Simulation summary

When CuAlTeSe (Cc, #9) is calculated with phonons at Γ and the response to a field (r²SCAN), the static permittivity, as AMSET was given it is 9.7 and the polar phonon's effective energy is 37 meV. We ran phonons at Γ and the response to a field (r²SCAN+rVV10) on MgZn₂Se₃ (Cmc2₁, #36) (temperature: 900, bands: hse06, carriers: electrons, doping: 19) and found that its static permittivity, as AMSET was given it is 8.2 and its polar phonon's effective energy is 34 meV. When Sb₂TeSe₂ (R3̄m, #166) is calculated with phonons at Γ and the response to a field (r²SCAN+rVV10), the static permittivity, as AMSET was given it is 246.3 and the polar phonon's effective energy is 20 meV. When CaFe2O4-type strontium indate is calculated with phonons at Γ and the response to a field (r²SCAN), the static permittivity, as AMSET was given it is 13.3 and the polar phonon's effective energy is 63 meV.